Computed values

Calculations on N on Si's site next to interstitial O in diamond cubic Si (Fd-3m) (charge 0, spin 1/2, about C1 symmetry, nucleus: Si with 4 Si at 2.35 to 2.36 Å, 5.81 Å from the atom with the most spin) with DD-PBE0 on HSE06 geometries yield a spin density integrated over the atom's Voronoi cell of 0.018 electrons.
With PBEsol on HSE06 geometries, we obtain for the V_Ga defect in GaP (charge -2, spin 1/2, about C3v symmetry, nucleus: P with 4 Ga at 2.36 to 2.39 Å, 3.83 Å from the atom with the most spin, mean of 3 alike) a spin density integrated over the atom's Voronoi cell of 0.042 electrons.
With DD-PBE0 on HSE06 geometries, we obtain for a Si_N-Oᵢ pair in β-Si₃N₄ (charge 0, spin 1/2, on the N site with 3 Si at a mean 1.74 Å, about C1 symmetry, nucleus: Si with 4 N at 1.72 to 1.82 Å, 3.0 Å from the atom with the most spin) (remark: this charge is never the stable one) a spin density integrated over the atom's Voronoi cell of 0.008 electrons.
Calculations on the S_O defect in monoclinic HfO₂ (P2₁/c) (charge +3, spin 1/2, on the O site with 3 Hf at a mean 2.08 Å, about C1 symmetry, nucleus: Hf with 7 O at 2.09 to 2.25 Å and 1 S at 2.61 Å, 2.61 Å from the atom with the most spin) with r2SCAN on HSE06 geometries (remark: this charge is never the stable one) yield a spin density integrated over the atom's Voronoi cell of 0.002 electrons.
Calculations on a Sn_Si-Oᵢ pair in alpha-quartz SiO₂ (P3₂21) (charge +2, spin 1, about C1 symmetry, nucleus: Sn with 5 O at 1.88 to 2.39 Å, part of the defect, 3.42 Å from the atom with the most spin) with DD-PBE0 on HSE06 geometries yield a spin density integrated over the atom's Voronoi cell of 0.000 electrons.
With r2SCAN on HSE06 geometries, we obtain for a Mg_Si-Hᵢ pair in 4H-SiC (P6₃mc) (4H polytype, charge 0, spin 1/2, on the quasi-cubic site of Si, about C1 symmetry, nucleus: Si with 4 C at 1.85 to 1.89 Å, 1.85 Å from the atom with the most spin, the lower in isotropic coupling's size of 2 such) a spin density integrated over the atom's Voronoi cell of -0.001 electrons.
Calculations on the V_Si defect in HfSiO₄ (I4₁/amd) (charge +1, spin 3/2, about Cs symmetry, nucleus: Si with 5 O at 1.65 to 1.78 Å, part of the defect, 3.28 Å from the atom with the most spin) with hybrid DFT (HSE06) (remark: this charge is never the stable one; a lower, rearranged state exists; the state is in doubt; the ground state is unsure) yield a spin density integrated over the atom's Voronoi cell of -0.017 electrons, a net s-electron spin within the atom's projector augmented-wave sphere of -0.003 electrons, an integrated p spin density inside the atomic PAW sphere of -0.008 electrons and a d-orbital spin population in the atom's PAW sphere of -0.005 electrons.
With PBEsol on HSE06 geometries, we obtain for the V_Sn defect in rutile SnO₂ (P4₂/mnm) (charge -3, spin 1/2, about C1 symmetry, nucleus: Sn with 6 O at 1.96 to 2.11 Å, 3.84 Å from the atom with the most spin) a spin density integrated over the atom's Voronoi cell of -0.001 electrons.
With DD-PBE0 on HSE06 geometries, we obtain for a P_Ge-V_Si pair in zinc-blende SiGe (an ordered alloy, charge -2, spin 1/2, about Cs symmetry, nucleus: Ge with 4 Si at 2.41 to 2.44 Å, 4.19 Å from the atom with the most spin, mean of 2 alike) a spin density integrated over the atom's Voronoi cell of 0.029 electrons.
With DD-PBE0 on HSE06 geometries, we obtain for the Cu_Ti defect in anatase (TiO₂) (charge -2, spin 1/2, about C2v symmetry, nucleus: Ti with 6 O at 1.86 to 2.01 Å, 3.71 Å from the atom with the most spin, mean of 2 alike) a spin density integrated over the atom's Voronoi cell of 0.013 electrons.
With PBEsol on HSE06 geometries, we obtain for a Fᵢ-Fᵢ pair in InGaZnO₄ (P2/m) (Ga and Zn ordered in rows, charge -1, spin 1/2, about Cs symmetry, nucleus: F with 1 Ga at 1.89 Å and 1 Zn at 1.99 Å, part of the defect, 2.61 Å from the atom with the most spin, mean of 2 alike) (remark: this charge is never the stable one) a spin density integrated over the atom's Voronoi cell of 0.005 electrons.
Calculations on a vacancy of N in Si2N2O (Cmc21) (charge +2, spin 1/2, about C1 symmetry, nucleus: Si with 1 O at 1.67 Å and 3 N at 1.71 to 1.72 Å, 5.17 Å from the atom with the most spin) with PBEsol on HSE06 geometries (remark: this charge is never the stable one) yield a spin density integrated over the atom's Voronoi cell of 0.004 electrons.